Crystal  Space group  Case  Theory  Result
UAu2  #63  -  DFT-HSE06  net magnetic moment μ 1.1 Bohr magnetons per atom
Nb3Zr2W3  #71  at the lattice parameters of Nb3V2W3  DFT-r2SCAN  Debye temperature from elastic constants 319.9 K
CsLaSTe  #160  -  WC  calculated electronic band gap 1.6 eV
Na6CdSn2  C2/m  -1% biaxial strain in the (100) plane  DFT-PBEsol  average volume per atom 28 Å^3/atom